First-principles data

GaAlAs$_2$:Cd (P-4m2, 12.5% of Al sites, [Cd] = 1.4×10²¹ cm⁻³), long-range-ordered alloy, regularly spaced neutral dopants, constrained to the pristine r2SCAN cell, no SO coupling by LAK on r²SCAN geometries (remark: not checked against measurements) => impurity potential seen by holes 0.23 eV from E$_V$ at a crystal momentum transfer of 0.78 Å⁻¹ (rms matrix element × V$_{cell}$) 120 eV Å³
gaseous BMe3(SMe2), name: (dimethyl sulfide)trimethylboron by ωB97M-V//ωB97X-D3(BJ) => ΔE$_{relax}$ (cation, neutral geometry → cation geometry) -0.95 eV
4H-SiC in P63mc, Mg on Si's site next to vanadium (V, which isn't a vacancy) on Si's site, 4H polytype, charge 0, spin 1/2, on the hexagonal site of Si and the quasi-cubic site of Si, about C1 symmetry, nucleus: V with 4 C at 1.82 to 1.94 Å, part of the defect, 4.98 Å from the atom with the most spin by DD-PBE0 on HSE06 geometries (remark: not checked against measurements) => C$_Q$(⁵¹V) 3.37 MHz
V_O filled by one H in amorphous Sn-Zn-O, Sn:Zn = 1:1, avg. over sites by HSE (remark: a learned potential made the glass; not checked against measurements) => energy of reaction per H for incorporation of H from H$_2$ gas into the vacancy, q = 0 before and +1 after filling, E$_F$ at CBM (negative = exothermic) -0.10 eV, energy of reaction per H for incorporation of H from H$_2$ gas into the vacancy, q = +2 before and +1 after filling, E$_F$ at CBM (negative = exothermic) -0.43 eV